Calculated properties

HSE06 hybrid DFT run on Hf4PdCu (110) (P4/mmm, #123), 4.5 Å thick (remark: doubtful: it includes the strain energy of another functional's geometry) finished: surface energy = 1.92 J/m²